First-principles data

Task: estimate the r2SCAN result for a Si dangling bond (backed by two O and one Si) with added S near the interface of SiO2 on Si0.75Ge0.25(110) strained to Si (1.4 Å into the amorphous SiO2 from interface 1) (remark: one site in one model; shallow levels aren't counted; a lower structure may be missing; the passivant also bonds to other atoms).
Answer: stable charge across the gap of Si0.75Ge0.25 -1 e